Calculated properties

[GGA-PBEsol] NaCl-type SnSe: longitudinal speed of sound in a polycrystal = 3.905 km/s, transverse speed of sound in a polycrystal = 2.178 km/s, elastic Debye temperature = 242.9 K; vs measured: SnSe (Pnma): transverse speed of sound 1250 m/s (ultrasonic pulse echo); SnSe (orthorhombic, Pnma): Debye temperature 210 K (80 K); SnSe (α, Pnma): longitudinal speed of sound 2.717 km/s
[r2SCAN meta-GGA] tetragonal Pd₂CaP₂ (#139): volume = 16.7 Å³ per atom
[GGA-PBE] rock-salt BaO (#225): electron effective mass = 0.51 electron masses; vs measured: BaO (phase not stated): electron mass 0.59 m_e (600 K, Hall mobility)
[PET-OMat-S (machine-learned potential)] rhombohedral AlScY₂N₄ (#166): lowest optical phonon at the zone centre (negative if imaginary) = 97.85 cm⁻¹, mean lattice thermal conductivity at 300 K = 4.653 W/(m K), lattice thermal conductivity across the c axis at 300 K = 5.002 W/(m K), lattice thermal conductivity along the c axis at 300 K = 3.956 W/(m K), mean lattice thermal conductivity at 300 K with a single isotope of each element = 4.654 W/(m K)